* PdPt2Au (P4/nmm): r2SCAN density 18.31 g/cm³, energy above competing phases 23 meV/atom, cohesive energy 4.75 eV/atom, states at Fermi level 1.22 per eV per atom
* LiCaNdF6 (P3): r2SCAN density 4.69 g/cm³, energy above competing phases 33 meV/atom